indium-doped ZrO$_2$, antipolar orthorhombic phase (Pbca), 6.25% of cation sites doped, 1.56% of oxygen sites vacant as compensation, stress-free, one quasi-random Zr30In2O63 cell by r2SCAN+rVV10 -> mean Bader charge on In atoms 2.01 e, mean Bader charge on Zr atoms 2.69 e, mean Bader charge on O atoms -1.34 e
amorphous In-Ga-Zn-O (In:Ga:Zn = 3:2:1) by r²SCAN (remark: a learned potential made the glass) -> mean Bader charge on In 1.95 e, mean Bader charge on Ga 1.94 e, mean Bader charge on Zn 1.32 e, mean Bader charge on O -1.30 e
In-doped tetragonal (P42/nmc) HfO$_2$ with In on 6.25% of cation sites and compensating vacancies on 1.56% of O sites, stress-free, one quasi-random Hf30In2O63 cell by r2SCAN+rVV10 (remark: the tetragonal cell is distorted, and is tetragonal only on average) -> mean Bader charge on In atoms 1.99 e, mean Bader charge on Hf atoms 2.73 e, mean Bader charge on O atoms -1.37 e
P21/c HfO$_2$ with 3.12% of the cations replaced by In and 3.12% by Nb, stress-free, one quasi-random Hf30InNbO64 cell by r2SCAN+rVV10 -> mean Bader charge on In atoms 2.04 e, mean Bader charge on Hf atoms 2.72 e, mean Bader charge on Nb atoms 2.88 e, mean Bader charge on O atoms -1.35 e
indium-doped Hf$_{0.5}$Zr$_{0.5}$O$_2$, antipolar orthorhombic phase (Pbca), 18.8% of cation sites doped, 4.69% of oxygen sites vacant as compensation, stress-free, one quasi-random Hf13Zr13In6O61 cell by r2SCAN+rVV10 -> mean Bader charge on In atoms 1.99 e, mean Bader charge on Hf atoms 2.72 e, mean Bader charge on Zr atoms 2.69 e, mean Bader charge on O atoms -1.35 e
random zinc-blende InP0.75As0.25 alloy by r²SCAN -> mean Bader charge of In 0.94 e, mean Bader charge of P -0.97 e, mean Bader charge of As -0.86 e